Mn2CoAuSb2 [P-4m2] | DFT-PBEsol | mean atomic volume: 18.3 A^3/atom
LiCo₂Si [Fm3̄m], at the lattice parameters of Co₂FeSi | DFT (r2SCAN) | average nearest-neighbor distance: 2.425 Å | mean distance d_avg of the 8 nearest atoms from the Li site: 2.425 Å
Li3AgAl4O8 [R-3m] | AM05 | mean atomic volume: 10.2 A^3/atom
GaMnNO [Pca2₁] | MACE-MPA-0 (machine-learned potential) (remark: not the ground state) | bulk modulus: 136 GPa
ordered In₀.₂₅Al₀.₇₅P [Amm2] | GFN1-xTB (tight binding) | mean atomic volume: 22.7 A^3/atom
W₅Cr₂ [C2/m], +2.4% biaxial strain in (010), no Poisson relaxation | DFT (r2SCAN) | average DOS within approximately ±0.2 eV of the Fermi level: 0.483 states/eV per atom | average of the two in-plane principal stresses (tension taken as positive): 15.44 GPa
Ni₂PdPtMn₂ [P4/mmm], pressure: 4 GPa | DFT-PBEsol (remark: doubtful) | spin-orbit-induced magnetic anisotropy energy (positive for an easy axis): 0.231 meV atom⁻¹ | MAE per unit volume (positive for easy-axis anisotropy): 2.930 MJ/m³
SnGe₄Si₇ [P3m1] | DFT-PBEsol | ΔHf: 0.06 eV per atom